At the DFT (LDA) level, Ti3GaN (space group P4/mbm) shows a density of states within about 0.2 eV of the Fermi energy of 0.770 states/eV per atom.

At the N12 level, BaAg5Zn2 (space group Immm) shows a density of states within about 0.2 eV of the Fermi energy of 0.425 states/eV per atom.

At the DFT-r2SCAN level, the (100) surface of In3Ga2Te5 (space group I4/mmm) (8.6 Å film) (remark: doubtful) shows a density of states within about 0.2 eV of the Fermi energy of 0.315 states/eV per atom.

At the optPBE-vdW level, a (001)-cut slab of SrMgZn (about 8 Å thick (on the ordered crystal's own axes)) shows a density of states within about 0.2 eV of the Fermi energy of 0.799 states/eV per atom.

At the EV93 level, the (0001) surface of Ag2CuAl2 (space group #166) (10.7 Å film) (remark: doubtful) shows a density of states within about 0.2 eV of the Fermi energy of 0.279 states/eV per atom.

At the DFT-PBEsol level, the (100) surface of YbMgGe (space group Pnma) (10.8 Å film) shows a density of states within about 0.2 eV of the Fermi energy of 2.938 states/eV per atom.

At the BLYP level, the (110) surface of Y5Ir4Ni (space group #123) (9.4 Å film) shows a density of states within about 0.2 eV of the Fermi energy of 0.543 states/eV per atom.

According to SOGGA, the (010) surface of Hf2ZrIn3 (space group #65) (19.7 Å film) (remark: doubtful) has a density of states within about 0.2 eV of the Fermi energy of 0.699 states/eV per atom.

At the DFT (LDA) level, Sc3Cu3SiGe2 (space group #189) shows a density of states within about 0.2 eV of the Fermi energy of 0.191 states/eV per atom.

According to r2SCAN+SOC, Fr2NbBr6 (space group #225) has a density of states within about 0.2 eV of the Fermi energy of 1.216 states/eV per atom.

At the DFT-r2SCAN level, the (11-20) surface of HfZrTi2N4 (space group #166) (6.2 Å film) shows a density of states within about 0.2 eV of the Fermi energy of 0.539 states/eV per atom.

At the DFT-PBEsol level, a (110)-cut slab of PtAu3 (about 8 Å thick ({100} on the underlying cubic axes), with Ag for the outermost Au) shows a density of states within about 0.2 eV of the Fermi energy of 0.419 states/eV per atom.

According to optPBE-vdW, the (101) surface of CaCo2Sb2 (space group #139) (11.8 Å film) has a density of states within about 0.2 eV of the Fermi energy of 1.083 states/eV per atom, a DOS spin polarization near EF of -39.46 % and a largest local spin magnetic moment μ_spin of 1.318 Bohr magnetons.

According to DFT-HSE06, the (110) surface of RuIrCuAl (space group #99) (10.1 Å film) has a density of states within about 0.2 eV of the Fermi energy of 0.427 states/eV per atom.

At the DFT-r2SCAN level, the (001) surface of Sr5Ca2 (space group C2/c) (15.9 Å film) shows a density of states within about 0.2 eV of the Fermi energy of 1.377 states/eV per atom.

According to rMS-RPBEl, the (111) surface of VRu3 (space group Pm-3m) (10.8 Å film) has a density of states within about 0.2 eV of the Fermi energy of 1.177 states/eV per atom.

At the DFT-PBEsol level, the (110) surface of Ir4Rh5Ni (space group #123) (7.6 Å film) shows a density of states within about 0.2 eV of the Fermi energy of 1.707 states/eV per atom and a largest local spin magnetic moment μ_spin of 0.000 Bohr magnetons.

According to DFT-HSE06, a (100) film of TiCoPtGa (about 10 Å thick, with In for the outermost Ga) has a density of states within about 0.2 eV of the Fermi energy of 0.473 states/eV per atom.

At the r2SCAN-L level, the (101) surface of NbNi2Zn3 (space group #123) (10.9 Å film) shows a density of states within about 0.2 eV of the Fermi energy of 0.676 states/eV per atom.

At the DFT-r2SCAN level, the (010) surface of Pd2AsTe (space group #14) (6.4 Å film) shows a density of states within about 0.2 eV of the Fermi energy of 0.566 states/eV per atom.

At the DFT-r2SCAN level, the (11-20) surface of Hf2ZrC2N (space group #156) (8.1 Å film) shows a density of states within about 0.2 eV of the Fermi energy of 0.221 states/eV per atom.

At the rev-vdW-DF2 level, the (100) surface of Sr3Al2Sn2 (space group #71) (4.5 Å film) shows a density of states within about 0.2 eV of the Fermi energy of 1.255 states/eV per atom.

According to DFT-PBEsol, a (110)-cut slab of Ta4Rh (about 10 Å thick ({310} on the underlying cubic axes), with V for the outermost Ta) has a density of states within about 0.2 eV of the Fermi energy of 1.312 states/eV per atom, a DOS spin polarization near EF of 19.57 % and a largest local spin magnetic moment μ_spin of 1.643 Bohr magnetons.

According to DFT (LDA), the (11-20) surface of YNi4GaAl2 (space group #166) (10.0 Å film) has a density of states within about 0.2 eV of the Fermi energy of 0.586 states/eV per atom.